| crystal | case | functional | remark | electronic adsorption energy ΔE_ads, exothermic negative [eV] |
|---|---|---|---|---|
| BH3 adsorbed on α-quartz SiO2(0001) with 9.7 × 10¹⁴ geminal silanols per cm² | associative (non-dissociative) adsorption at 0.70 nm⁻² | RPBE-D3//r2SCAN+rVV10 | the same calculation in r2SCAN+rVV10 missed its lab check; counts from the monomer, though the vapour can be largely dimers | -0.73 |